Simulation summary

* C4N2H12Cl (space group P21/c): r2SCAN average distance between Cl and its 3 nearest neighbours 2.247 Å